First-principles data

SrHN in Cmcm, (001) surface, 13.6 Å film by SevenNet-0 (machine-learned potential) => surface energy 0.25 J/m2
NiPS in P21/c, (100) facet, 11.0 Å thick by r2SCAN => surface energy 0.34 J/m2
InGeGaTe3 in P3m1, (11-20) surface, 8.4 Å film by WC (remark: doubtful: it includes the strain energy of another functional's geometry) => surface energy 0.31 J/m2
Sc3InN4 in Pmmn, (010) surface, 11.3 Å film by HSE12 (remark: doubtful: it includes the strain energy of another functional's geometry) => surface energy 1.21 J/m2
SrMg2O3 in Immm, (010) facet, 8.3 Å thick by r²SCAN+D3(BJ)-ATM => surface energy 1.23 J/m2
Fe4PtNi3 in R3m, (11-20) facet, 6.4 Å thick by PET-OMat-S (machine-learned potential) => surface energy 2.19 J/m2
LiSbO3 in R-3c, (11-20) facet, 5.2 Å thick by r2SCAN => surface energy 1.47 J/m2
Pd7CuAs2 in I4/mmm, (100) surface, 5.9 Å film by PET-OMAD-S (machine-learned potential) => surface energy 1.31 J/m2